{"compound": "BeMgO₂", "space_group": "#33", "method": "r2SCAN meta-GGA", "net magnetic moment μ [μB/atom]": 0.00}
{"compound": "Pd₄H₃", "space_group": "#166", "method": "r²SCAN+rVV10", "B_0 [GPa]": 173}
{"compound": "AlCd₂CuSeS₃", "space_group": "#8", "method": "r2SCAN meta-GGA", "shear modulus [GPa]": 23, "Young's modulus of elasticity [GPa]": 62}
{"compound": "Bi25VO40", "space_group": "C2", "method": "r2SCAN meta-GGA", "net magnetic moment μ [μB/atom]": 0.00}